First-principles data

crystal  functional  result
Pmmn Cu3Ge(001)/R3m KBrO3(11-20) interface  r2SCAN+rVV10  shortest nearest-neighbor distance across the interface 2.14 angstrom; interfacial dipole energy 0.965 eV
Fm-3m Cu(100) on P43212 Y2Ge2O7(001)  r2SCAN+rVV10  shortest nearest-neighbor distance across the interface 2.06 angstrom
Pm-3m RuAl(100)/P6_3/mmc InSe(0001) interface  r2SCAN+rVV10  shortest nearest-neighbor distance across the interface 2.44 angstrom; interfacial dipole energy -0.602 eV
Im-3m Li(110)/Ia-3d Y3Al5O12(110) interface  r2SCAN+rVV10  shortest nearest-neighbor distance across the interface 1.84 angstrom
Pbcn W2C(010)/P4_2/n Ag4SiO4(110) interface  r2SCAN+rVV10  shortest nearest-neighbor distance across the interface 2.09 angstrom; interfacial dipole energy 0.648 eV
P-6m2 WC(10-10)/I-42m Cu2HgSiTe4(001) interface  r2SCAN+rVV10  shortest nearest-neighbor distance across the interface 2.09 angstrom; interfacial dipole energy 0.838 eV
Im-3m Ta(100)/P-1 HfZrO4(001) [baddeleyite (001)] interface  r2SCAN+rVV10  shortest nearest-neighbor distance across the interface 1.97 angstrom; interfacial dipole energy -0.136 eV
Pmmn Ag3Sn(001)/R-3c TeO3(10-11) interface  r2SCAN+rVV10  shortest nearest-neighbor distance across the interface 1.97 angstrom; interfacial dipole energy -1.66 eV
Fd-3m LaRu2(110)/R-3c Ga2O3(01-12) interface  r2SCAN+rVV10  shortest nearest-neighbor distance across the interface 2.03 angstrom; interfacial dipole energy -0.509 eV
P2_13 CoSi(110)/Pnma YAlO3(100) interface, coincidence cell 2  r2SCAN+rVV10  shortest nearest-neighbor distance across the interface 1.71 angstrom; interfacial dipole energy 1.26 eV
I-4 ZnAl2Te4(100)/Fd-3m Si(100) interface, coincidence cell 2  r2SCAN+rVV10  shortest nearest-neighbor distance across the interface 2.43 angstrom; interfacial dipole energy 0.356 eV
P63/mmc Mg(0001) on R-3m RbLuO2(10-14)  r2SCAN+rVV10  shortest nearest-neighbor distance across the interface 1.98 angstrom; interfacial dipole energy 2.64 eV
P4/mmm TaRu(110) on C2/m In2Ge2O7(111)  r2SCAN+rVV10  shortest nearest-neighbor distance across the interface 2.08 angstrom; interfacial dipole energy 0.334 eV
P-6m2 TaN(10-11) on I-42d ZnSiAs2(110), fit 2  r2SCAN+rVV10  shortest nearest-neighbor distance across the interface 2.63 angstrom; interfacial dipole energy -0.235 eV
Fm-3m CaSe(100)/Pmna PdP2O6(010) interface  r2SCAN+rVV10  shortest nearest-neighbor distance across the interface 2.29 angstrom
Fm-3m Au(111)/P-62m CaP(10-10) interface  r2SCAN+rVV10  shortest nearest-neighbor distance across the interface 2.44 angstrom; interfacial dipole energy 2.46 eV